Computed values

Compound; Symmetry; System; Functional; Remark; Result
wurtzite gallium nitride; P6_3mc; defect pair of a B atom occupying a Ga lattice site and a Cd atom occupying a Ga lattice site, charge -1, C1 symmetry, local vibrational mode: the 3rd highest of 7; r2SCAN; may lie within the host's longitudinal optical band; "fractional contribution to the kinetic energy of the mode from one nitrogen atom located 1.65 Å from the defect boron 0.05; vibration angle of the defect's B atom with respect to the c-axis 56 deg"
cubic Y2O3; Ia-3; N on O's site next to N on O's site, charge +4, C1 symmetry, local vibrational mode: the only one, mainly a stretch of N-N; r2SCAN; -; "fractional contribution of one of the defect's two nitrogen atoms to the kinetic energy of the mode 0.50; modal KE fraction on the other defect N 0.50; angle of the mode eigenvector to a ⟨100⟩ axis at one of the defect's two nitrogen atoms 19 deg"
hexagonal La2O3; P-3m1; N on O's site next to a vacancy of O, charge 0, at a 4-fold site of O and a 6-fold site of O, Cs symmetry, local vibrational mode: the only one; r2SCAN; may lie within the host's longitudinal optical band; "kinetic energy distribution (KED) fraction for the N atom in the defect 0.61; vibration angle of the defect's N atom with respect to the c-axis 89 deg"
4H-silicon carbide; -; defect pair of a Mg atom occupying a Si lattice site and a Sc atom occupying a Si lattice site, 4H polytype, charge -1, Cs symmetry, local vibrational mode: the highest of 3, mostly of atoms other than the defect's Mg, in a phonon gap; r2SCAN; the ground state's spin is unsure; "kinetic energy distribution (KED) fraction for one carbon atom 2.05 Å from the defect's magnesium 0.29; mode kinetic energy fraction on the top contributor of 3 nearby C atoms 0.17; normalized kinetic energy distribution (KED) weight of the C atom contributing 2nd most to the mode out of 3 nearby 0.16; fraction of the mode's kinetic energy on a nearby C atom (3rd largest contribution among 3 such atoms) 0.05; kinetic energy distribution (KED) fraction for the Mg atom in the defect 0.04"
CaF2; Fm-3m; Na on Ca's site next to interstitial H, charge 0, C2v symmetry, local vibrational mode: the 2nd highest of 4, a bend or wag of H across its bonds to F and F; r2SCAN; -; "kinetic energy distribution (KED) fraction for the H atom in the defect 0.98; angular deviation from ⟨110⟩ of the motion of the hydrogen atom in the defect 0 deg"
zinc-blende boron arsenide; -; defect pair of an As antisite on the B site and the H interstitial, charge -1, C3v symmetry, local vibrational mode: the 2nd highest of 2, a bend or wag of H across its bond to As, 2-fold degenerate; r2SCAN; -; kinetic energy distribution (KED) fraction for the H atom in the defect 0.99
α-quartz germanium dioxide; P3_121; defect pair of a F atom occupying an O lattice site and a Si atom occupying a Ge lattice site, charge +1, C1 symmetry, local vibrational mode: the 6th highest of 9, in a phonon gap; r2SCAN; -; "kinetic energy distribution (KED) fraction for the F atom in the defect 0.06; fractional contribution to the mode's kinetic energy from the 3rd largest contributor of 3 oxygen atoms 1.62 Å from the defect's silicon 0.05"
2H-molybdenum disulfide; -; defect pair of a N atom occupying a S lattice site and a W atom occupying a Mo lattice site, 2H polytype, at the measured lattice, charge -1, Cs symmetry, local vibrational mode: the highest of 4; r2SCAN; -; "kinetic energy distribution (KED) fraction for the N atom in the defect 0.91; kinetic energy fraction of the mode localized on a S atom near the defect 0.04; kinetic energy distribution (KED) fraction for one tungsten atom 2.00 Å from the defect's nitrogen 0.02; vibration angle of the defect's N atom with respect to the c-axis 34 deg"
zinc-blende indium phosphide; F-43m; defect pair of a Be atom occupying an In lattice site and a Se atom occupying a P lattice site, charge 0, C3v symmetry, local vibrational mode: the 2nd highest of 4; r2SCAN; may lie within the host's longitudinal optical band; "kinetic energy distribution (KED) fraction for the Be atom in the defect 0.39; largest single-atom fractional contribution to the mode kinetic energy among the 3 P neighbors 2.23 Å away from the Be of the defect 0.14; squared amplitude of the normalized mass-weighted eigenvector on a P atom 2.23 Å from the defect Be, 2nd largest of 3 such values 0.14; mode KE fraction on one P at 2.23 Å from defect Be (3rd highest of 3 values) 0.13; angular deviation from ⟨111⟩ of the motion of the beryllium atom in the defect 0 deg"
zinc-blende AlAs; F-43m; C on As's site next to interstitial H, charge 0, C3v symmetry, local vibrational mode: the 8th highest of 9, mostly of atoms other than the defect's H and C, in a phonon gap; r2SCAN; -; "fraction of the mode's kinetic energy on an Al atom 2.02 Å from the defect's C (largest fraction among 3 such atoms) 0.25; proportion of the vibrational mode's kinetic energy carried by an Al neighbour 2.02 Å away from the C of the defect (2nd greatest share of 3 such neighbours) 0.25; fractional contribution to the mode's kinetic energy from the 3rd largest contributor of 3 aluminum atoms 2.02 Å from the defect's carbon 0.24; mode kinetic energy fraction on the top contributor of 3 nearby As atoms 0.04; normalized kinetic energy distribution (KED) weight of the As atom contributing 2nd most to the mode out of 3 nearby 0.04; fraction of the mode's kinetic energy on a nearby As atom (3rd largest contribution among 3 such atoms) 0.04"
bixbyite indium oxide; -; defect pair of an Al atom occupying an In lattice site and a Si atom occupying an In lattice site, charge +1, C1 symmetry, local vibrational mode: the 8th highest of 8 found about its light atoms, mostly of atoms other than the defect's Si and Al, in a phonon gap; r2SCAN; "the structure may be metastable in r2SCAN; the defect has a further local mode, which wasn't calculated; may lie within the host's longitudinal optical band"; fractional contribution to the kinetic energy of the mode from one oxygen atom located 1.70 Å from the defect silicon 0.03
2H-tungsten disulfide; -; defect pair of a C atom occupying a S lattice site and a missing W atom, 2H polytype, at the measured lattice, charge -2, C1 symmetry, local vibrational mode: the 4th highest of 4, mostly of atoms other than the defect's C, in a phonon gap; r2SCAN; -; "fractional contribution to the kinetic energy of the mode from one sulfur atom located 1.80 Å from the defect carbon 0.40; fractional contribution to the kinetic energy of the mode from one sulfur atom located 1.79 Å from the defect carbon 0.22; kinetic energy fraction of the mode localized on a S atom near the defect 0.09; kinetic energy fraction of the mode localized on a W atom near the defect 0.09; kinetic energy distribution (KED) fraction for one tungsten atom 2.13 Å from the defect's carbon 0.05; kinetic energy distribution (KED) fraction for the C atom in the defect 0.04"
ferroelectric orthorhombic hafnium oxide; -; defect pair of the H interstitial and the H interstitial, charge -2, C1 symmetry, local vibrational mode: the 3rd highest of 6; r2SCAN; -; "fractional contribution to the mode's kinetic energy from the defect hydrogen atom whose nearest hafnium neighbour is further away 0.94; fractional contribution to the mode's kinetic energy from the defect hydrogen atom whose nearest hafnium neighbour is closer 0.03"
wurtzite AlN; P63mc; Ge on Al's site next to interstitial N, charge 0, Cs symmetry, local vibrational mode: the only one, an asymmetric N-N-Ge stretch; r2SCAN; -; "kinetic energy distribution (KED) fraction for the N atom in the defect 0.60; modal KE fraction (N neighbor, 1.48 Å from defect N) 0.35; vibration angle of the defect's N atom with respect to the c-axis 62 deg"
monoclinic zirconia; -; defect pair of a N atom occupying an O lattice site and a Si atom occupying a Zr lattice site, charge -1, at a 4-fold site of O, C1 symmetry, local vibrational mode: the 2nd highest of 3; r2SCAN; may lie within the host's longitudinal optical band; "fractional contribution to the kinetic energy of the mode from one oxygen atom located 1.67 Å from the defect silicon 0.55; kinetic energy distribution (KED) fraction for the N atom in the defect 0.18; kinetic energy distribution (KED) fraction for the Si atom in the defect 0.13; fractional contribution to the kinetic energy of the mode from one oxygen atom located 1.65 Å from the defect silicon 0.07; fractional contribution to the kinetic energy of the mode from one oxygen atom located 1.69 Å from the defect silicon 0.03"
HfZrO4; Pc; interstitial O next to interstitial O, polar orthorhombic phase, Hf and Zr in alternate (001) planes, charge 0, at a 3-fold site of O, C1 symmetry, local vibrational mode: the highest of 2, mainly a stretch of O-O; r2SCAN; the structure may be metastable in r2SCAN; "modal KE fraction (O neighbor, 1.45 Å from defect O) 0.56; fractional contribution of one of the defect's two oxygen atoms to the kinetic energy of the mode 0.41"